First-principles data

Calculations on rhombohedral ZrNb2WC4 [R3m, No. 160] with DFT-PBEsol yield an atomic volume of 11.2 A^3/atom.

With optPBE-vdW, we obtain for tetragonal TiGeO4 [I-4, No. 82] (in the unit cell of SiGeO4) a computed band gap of 4.26 eV.